DFT results

r2SCAN run on GeSc3SbS7 (P3m1) finished: electron effective mass = 1.45 m_e
rev-vdW-DF2 run on ordered Sn0.5Ge0.5S2 (P-3m1, trigonal) finished: electron effective mass = 0.39 m_e
r2SCAN run on defect pyrochlore AgTaO3, under biaxial strain of -2.4% in the (110) plane finished: electron effective mass = 0.45 m_e
revTPSS run on cubic PbTiO3 (remark: doubtful) finished: electron effective mass = 0.67 m_e